Computed values

Formula  Symmetry  Method  Result
Fe2MnNiGe8  Immm, #71  GGA-PBEsol  crystal density 6.746 g cm⁻³; average distance from each atom to its closest neighbor 2.296 Å; unit-cell parameter a 5.915 Å; cell parameter along the b axis 8.189 Å; cell parameter along the c axis 8.195 Å; avg. NN distance at the Mn site (6 neighbors) 2.311 Å
NbAu6Zn  P4/mmm, #123  GGA-PBEsol  crystal density 16.51 g cm⁻³; average distance from each atom to its closest neighbor 2.786 Å; avg. NN distance at the Nb site (12 neighbors) 2.967 Å
NbHf2Se2Te4  P3m1  r²SCAN+rVV10  crystal density 7.243 g cm⁻³; average distance from each atom to its closest neighbor 2.799 Å; unit-cell parameter a 3.748 Å; cell parameter along the c axis 21.08 Å; avg. NN distance at the Hf site (6 neighbors) 2.863 Å
Mo2CrTaN4  P-3m1, #164  r²SCAN  crystal density 10.26 g cm⁻³; average distance from each atom to its closest neighbor 2.131 Å; unit-cell parameter a 2.844 Å; cell parameter along the c axis 11.12 Å; avg. NN distance at the Ta site (6 neighbors) 2.249 Å